We ran r²SCAN+rVV10 on ZrO$_2$:Ge (polar orthorhombic, Pca2_1) with Ge on 6.25% of cation sites and 1.56% of O sites vacant, the vacancies uncompensated (fully relaxed at zero stress, one Zr$_{30}$Ge$_2$O$_{63}$ special quasirandom structure, uniform switching path that exchanges the polar and spacer layers) (remark: not checked against measurements) and found that its transition-state energy for polarization switching, relative to the initial polar state is 32.6 meV per formula unit, its end-point energy difference of the switching path (final minus initial) at fixed dopant arrangement is 18.8 meV per formula unit and its P$_{sp}$ (half the switching charge along c) is 43.8 μC/cm².
When ZrO$_2$ (polar orthorhombic, No. 29) doped with Al and Nb on 12.5% and 12.5% of the cation sites respectively (0 GPa, one Zr$_{24}$Al$_4$Nb$_4$O$_{64}$ quasirandom supercell, lowest of the unconstrained ferroelectric switching paths found, 32 formula units) is calculated with DFT (PBEsol) (remark: not checked against measurements), the transition-state energy for polarization switching, relative to the initial polar state is 7.2 meV per formula unit.
When polar orthorhombic (Pca21) ZrO2 with Mg on 3.12% of the cation sites and compensating vacancies on 1.56% of the O sites ((001) film at +2% biaxial strain, one quasi-random Zr31MgO63 cell, lowest unconstrained path found for polarization reversal in 32 formula units) is calculated with r2SCAN meta-GGA (remark: not checked against measurements; the path passes a structure below both polar states; its saddle is one of uniform reversal), the transition-state energy for polarization switching, relative to the initial polar state is 13.1 meV per formula unit.
When Er-doped wurtzite GaN with Er on 50% of cation sites (stress-free, single Ga$_{24}$Er$_{24}$N$_{48}$ special quasirandom structure, collective polarization reversal through the hexagonal-BN-like intermediate) is calculated with DFT (PBEsol) (remark: not checked against measurements), the transition-state energy for polarization switching, relative to the initial polar state is 124.8 meV per formula unit, the end-point energy difference of the switching path (final minus initial) at fixed dopant arrangement is 5.4 meV per formula unit and the P$_{sp}$ (half the switching charge along c) is 90.2 μC/cm².
We ran DFT (PBEsol) on the polar orthorhombic Pca2_1 phase of ZrO$_2$ with 12.5% of its cations replaced by Y plane by plane in adjacent planes normal to its a axis and 3.12% of its O sites vacant for charge compensation (zero stress, Zr$_{28}$Y$_4$O$_{62}$ supercell, homogeneous polarization switching via the tetragonal phase) (remark: not checked against measurements; the polar phase is strongly distorted; includes an atom's hop to another site) and found that its transition-state energy for polarization switching, relative to the initial polar state is 12.0 meV per formula unit and its end-point energy difference of the switching path (final minus initial) at fixed dopant arrangement is 0.0 meV per formula unit.
When Lu-doped wurtzite AlN with Lu on 33.3% of cation sites (film orientation (0001), +2% biaxial strain, single quasi-random Al$_{32}$Lu$_{16}$N$_{48}$ supercell, lowest unconstrained path located for switching 48 formula units) is calculated with HSE06 on r²SCAN+rVV10 geometries (remark: not checked against measurements), the transition-state energy for polarization switching, relative to the initial polar state is 41.4 meV per formula unit.
When orthorhombic Pca2₁ HfO$_2$ ((101) orientation, 0% biaxial strain, uniform P reversal, polar ↔ spacer layer exchange) is calculated with r2SCAN meta-GGA (remark: not checked against measurements), the transition-state energy for polarization switching, relative to the initial polar state is 54.5 meV per formula unit and the P$_{sp}$ (half the switching charge along c) is 52.1 μC/cm².
We ran DFT-LDA on vacancy-compensated Mn-doped Pca2₁ HfO$_2$, Mn on 6.25% of cation sites and vacancies on 3.12% of O sites (fully relaxed at zero stress, one Hf$_{30}$Mn$_2$O$_{62}$ special quasirandom structure, uniform switching path that exchanges the polar and spacer layers) (remark: not checked against measurements) and found that its transition-state energy for polarization switching, relative to the initial polar state is 70.2 meV per formula unit, its end-point energy difference of the switching path (final minus initial) at fixed dopant arrangement is 40.7 meV per formula unit and its P$_{sp}$ (half the switching charge along c) is 51.4 μC/cm².
When La-doped wurtzite AlN with La on 8.33% of cation sites (Al$_{44}$La$_4$N$_{48}$ SQS (one configuration), (0001) film strained biaxially by +1%, homogeneous +P to -P or reverse switching through the layered hexagonal structure) is calculated with DFT (PBEsol) (remark: not checked against measurements), the transition-state energy for polarization switching, relative to the initial polar state is 344.4 meV per formula unit, the end-point energy difference of the switching path (final minus initial) at fixed dopant arrangement is 0.9 meV per formula unit and the P$_{sp}$ (half the switching charge along c) is 121.2 μC/cm².
We ran HSE06 on r²SCAN+rVV10 geometries on polar orthorhombic (Pca21) Hf0.5Zr0.5O2 with La on 12.5% of the cation sites, Ge on 6.25% of the cation sites and compensating vacancies on 3.12% of the O sites (stress-free, one quasi-random Hf13Zr13La4Ge2O62 cell, lowest unconstrained path found for polarization reversal in 32 formula units) (remark: not checked against measurements) and found that its transition-state energy for polarization switching, relative to the initial polar state is 103.0 meV per formula unit.
When HfO$_2$ (polar orthorhombic, No. 29) doped with Al and Nb on 3.12% and 3.12% of the cation sites respectively (zero stress, single Hf$_{30}$AlNbO$_{64}$ SQS, homogeneous polarization switching via the tetragonal phase) is calculated with DFT (PBEsol) (remark: not checked against measurements; the tetragonal structure is distorted), the transition-state energy for polarization switching, relative to the initial polar state is 64.1 meV per formula unit, the end-point energy difference of the switching path (final minus initial) at fixed dopant arrangement is -0.6 meV per formula unit and the P$_{sp}$ (half the switching charge along c) is 52.4 μC/cm².
We ran r2SCAN meta-GGA on vacancy-compensated Zn-doped Pca2₁ Hf$_{0.5}$Zr$_{0.5}$O$_2$, Zn on 6.25% of cation sites and vacancies on 3.12% of O sites (fully relaxed at zero stress, one Hf$_{15}$Zr$_{15}$Zn$_2$O$_{62}$ special quasirandom structure, uniform switching path that exchanges the polar and spacer layers) (remark: not checked against measurements) and found that its transition-state energy for polarization switching, relative to the initial polar state is 48.8 meV per formula unit, its end-point energy difference of the switching path (final minus initial) at fixed dopant arrangement is 36.0 meV per formula unit and its P$_{sp}$ (half the switching charge along c) is 43.0 μC/cm².